Simulation summary

Crystal  Space group  Theory  Vibrational free energy (50 K) [meV/atom]  Vibrational free energy (100 K) [meV/atom]  Vibrational free energy (200 K) [meV/atom]  Vibrational free energy (298 K) [meV/atom]  Vibrational free energy (600 K) [meV/atom]  Vibrational free energy (1000 K) [meV/atom]
aluminum phosphite (Al₂(HPO₃)₃)  No. 176  r2SCAN meta-GGA  130  129  124  114  56  -66